Computed values

TaNi3Pd2 (space group Cmmm) by r2SCAN => interband ε2 (3 eV) 21, interband ε2 (5 eV) 7.6
Mn3FeN4 (space group I-42m, #121) by r2SCAN => interband ε2 (0.5 eV) 42, interband ε2 (0.75 eV) 34, interband ε2 (1 eV) 32, interband ε2 (1.25 eV) 24, interband ε2 (1.5 eV) 15, interband ε2 (2 eV) 13
ZrZn12 (space group I4/mmm, #139) by r2SCAN => interband ε2 (3 eV) 32, interband ε2 (5 eV) 5.3
TaSb2 (tantalum diantimonide) (space group I4/mcm, #140) by r2SCAN => interband ε2 (0.5 eV) 60, interband ε2 (0.75 eV) 35, interband ε2 (1 eV) 22, interband ε2 (1.25 eV) 13, interband ε2 (1.5 eV) 17, interband ε2 (2 eV) 24